We ran transition-state theory on r2SCAN+rVV10 on bis(ethylcyclopentadienyl)ruthenium adsorbed on amorphous HfO2 film surface with an areal OH density of 6.7/nm² (lateral cell area: 1.19 nm²) (remark: not checked against measurements; crowded by its periodic images; one patch of a glass that a learned potential made) and found that its Arrhenius activation energy of molecular desorption (250 °C) is 1.29 eV, its log10 of the prefactor of molecular desorption in s⁻¹ (250 °C) is 17.6, its log10 of the rate constant of molecular desorption in s⁻¹ (150 °C) is 2.2, its log10 of the rate constant of molecular desorption in s⁻¹ (250 °C) is 5.2, its log10 of the rate constant of molecular desorption in s⁻¹ (350 °C) is 7.2 and its log10 of the rate constant of molecular desorption in s⁻¹ (450 °C) is 8.6.

We ran r2SCAN+rVV10 on a free-standing (112) film of 6 cation layers cut from anatase (I41/amd) TiO2 (with 1 × (O added as a peroxide) on each face per 29 Å² cell) (remark: not checked against measurements) and found that its spacing between cation layers 1 and 2 (counted from the surface, mean of both faces) is 2.272 Å, its spacing between cation layers 2 and 3 (counted from the surface, mean of both faces) is 2.330 Å and its spacing between cation layers 3 and 4 (counted from the surface, mean of both faces) is 2.312 Å.

We ran ωB97X-D3(BJ) on gaseous InMe3(NH3) (name: amminetrimethylindium) and found that its Hirshfeld charge on the In atom is 0.49 e, its Hirshfeld charge on each methyl ligand is -0.24 e and its Hirshfeld charge on the ammine ligand is 0.23 e.

We ran r2SCAN on HSE06 geometries on a C_N center in wurtzite AlN (space group P6_3mc) (charge 0, spin 1/2, about Cs symmetry, nucleus: C with 4 Al at 1.93 to 2.03 Å, part of the defect and with the most spin) and found that its net spin on the atom (in its Voronoi cell) is 0.600 electrons.

We ran CCSD(T)//ωB97X-D3(BJ) on gaseous BF3(OH2) (name: aquatrifluoroboron) (remark: not checked against measurements; not a one-electron transition, so may not be a spectrum's first strong band) and found that its anion vertical detachment energy (the anion is in loosely held pieces) is 6.24 eV.

We ran rev-vdW-DF2 on the reaction CHC* → CH* + C* on Si-terminated hexagonal MoSi2(10-11) (remark: this method missed its lab check) and found that its activation barrier from the adsorbed reactant is 1.97 eV.

When the gas-phase reaction Te(iPr)2 + H2O → Te(iPr)(OH) + C3H8 is calculated with r2SCAN-D4//PBE0-D3(BJ) (remark: not checked against measurements; the barrier from the reactants' complex may be much higher), the activation enthalpy at 298 K (one step, from separated reactants) is 215.5 kJ/mol.

We ran transition-state theory on optB88-vdW//r2SCAN+rVV10 on the reaction [C2H3O2]* + MoOCl4 → Cl* + [C2H3O2]MoOCl3* at a full inhibitor layer of acetic acid (bound by AcOH + OH* → C2H3O2* + H2O; 5.4 per nm²), less one molecule per cell, on amorphous Al2O3 film surface with an areal OH density of 7.2/nm² (10 Pa gas pressure, 1.11 nm² cell) (remark: not checked against measurements; one patch of a glass that a learned potential made; the reference layer relaxed to a lower form; the slab has a lower form; with estimated vibrations) and found that its log10 of the rate constant of the reaction from the adsorbed state in s⁻¹ (400 °C) is -2.0.

When an O-vacancy defect with NH added, near the a-HfO2/a-In2O3 heterointerface (6.5 Å deep in a-In2O3, measured from interface 1) is calculated with HISS (remark: one site in one model; a metastable level in HSE06; the passivant doesn't stay bonded at the defect; the same calculation in HSE06 missed its lab check), the transition level above valence band of amorphous In2O3 (+1/0) is 1.88 eV.

We ran vdW-DF2 on HNMe2 adsorbed on TiN(111), with a full layer of O in the places of the next N (coverage 1.08 per nm², intact) (remark: an idealized termination; a bond of the surface opens) and found that its shortest bond from adsorbate N to surface Ti is 2.18 Å.

We ran rev-vdW-DF2//r2SCAN+rVV10 on wurtzite ZnO(0001) hydroxylated with 5.6 bridging OH per nm², after adsorption of 3.7 HF per nm² (lateral cell area of 1.08 nm²) (remark: a rebuilt layer, which a real surface needn't reach; the polar slab has an unscreened field) and found that its shift of the vacuum level from the unmodified surface (against the potential deep in the slab) is 2.24 eV.

When the gas-phase EI fragmentation pathway SiH(NH2)2 + e⁻ → [SiH(NH2)]⁺ + NH2 + 2e⁻ is calculated with CCSD(T)//ωB97X-D3(BJ) (remark: not checked against measurements), the thermochemical threshold energy at 0 K is 11.22 eV.

We ran r2SCAN+rVV10 on a freestanding ZrO2 membrane with (110) faces and 8 cation layers, derived from the polar oIII polymorph (Pca2_1) (biaxially strained by -3%, bare surfaces, polar axis [001]) (remark: not checked against measurements; it may have no barrier to the lower form; only metastable) and found that its effective coordination number in cation layer 1 (counted from the face with the higher vacuum level) is 5.5, its effective coordination number in cation layer 2 (counted from the face with the higher vacuum level) is 6.4, its effective coordination number in cation layer 3 (counted from the face with the higher vacuum level) is 6.8, its effective coordination number in cation layer 4 (counted from the face with the higher vacuum level) is 6.4, its effective coordination number in cation layer 5 (counted from the face with the higher vacuum level) is 6.6 and its effective coordination number in cation layer 6 (counted from the face with the higher vacuum level) is 6.8.

When the gas-phase dissociative ionization e⁻ + TeOF → TeO + F⁺ + 2 e⁻ is calculated with r2SCAN-D4//ωB97X-D3(BJ) (remark: not checked against measurements), the thermochemical threshold energy at 0 K is 21.23 eV.

We ran r2SCAN+rVV10 on the reaction Si-O + H2 → Si-H + H-O of one molecule with one Si-O bond in amorphous SiOCN with 11% H (modelled as Si40O40N18C10H14) (at one 1.63 Å bond picked as typical, with the attacked Si bonded to 2 O, 1 N and 1 C, and the leaving O to 2 Si at an angle of 126° to the bond) (remark: this method missed its lab check on reaction energies; the glass is a bond-switching model; the attacked bond doesn't fully break) and found that its reaction energy (from the free gas and the empty glass, negative if favourable) is 2.09 eV.

We ran PBE0-D3(BJ)/SMD//B3LYP-D4 on the aqueous cleavage of the Si-O bond of SiH-O at a corner of the cage Si4O6, whose other corners bear H (a cluster model of hydrogen silsesquioxane) by water (3 further explicit waters, in pure water, associative path) (remark: this method missed its lab check; in ωB97M-V/SMD it lies below a neighboring minimum, so is no barrier from that side) and found that its Gibbs energy of the second transition state relative to the separated reactants (2 H transfers, 25 °C) is 41.6 kJ/mol and its Gibbs energy of the third transition state relative to the separated reactants (Si-O breaks and 2 H transfers, 25 °C) is 44.7 kJ/mol.